PBEsol predicts that TiVO4 in Pmmm (-1.5% biaxial strain in the (001) plane, other dimensions held) has a net magnetic moment of 0.16 μB per atom.

PBE predicts that niobium tungsten chromium nitride (NbW₃CrN₅) in P3m1 (under biaxial strain of -1% in the (0001) plane) has a net magnetic moment of 0.06 μB per atom.

PBEsol predicts that the Cr-Fe-Ga-Bi compound Cr₃Fe₃GaBi in Pm (uniaxial [100] strain of -3%) (remark: doubtful) has a net magnetic moment of 0.70 μB per atom.

optB86b-vdW gives Ru4SiGe in P-6m2 a net magnetic moment of 0.17 μB per atom.

TPSS predicts that CuCoPtNi in Pmmm has a net magnetic moment of 0.76 μB per atom.

PBE+U gives rubidium iron tin oxide (RbFeSn₃O₈) in Cm a net magnetic moment of 0.00 μB per atom.

PBE gives strontium magnesium iron oxide (Sr₃MgFe₂O₆) in P4/mmm a net magnetic moment of 0.54 μB per atom.

revPBE predicts that the Pt-Fe-Ni compound Pt₇FeNi₈ in Fmmm has a net magnetic moment of 0.68 μB per atom.

PBEsol gives the Fe-Rh-Co compound Fe₄RhCo₃ in P4/mmm a net magnetic moment of 2.18 μB per atom.

HSE06 predicts that Mn2SSe in C222 (+3.38% shear strain between [001] and [100]) has a net magnetic moment of 0.00 μB per atom.

PBE+U gives copper nickel oxide (Cu₃NiO₄) in Pmn2₁ a net magnetic moment of 0.13 μB per atom.

revTPSS gives the Mn-Fe-Pt compound MnFe₂Pt in Pmm2 a net magnetic moment of 2.36 μB per atom.

PBEsol predicts that CrMnBi2 in Pnnm has a net magnetic moment of 1.53 μB per atom.

HSEsol predicts that MgCd2CoO4 in Cm has a net magnetic moment of 0.00 μB per atom.

PBE+U predicts that Li₂MnOF₃ in C2/m has a net magnetic moment of 0.57 μB per atom.

PBE predicts that Pd2PtNi5 in P4/mmm has a net magnetic moment of 0.54 μB per atom.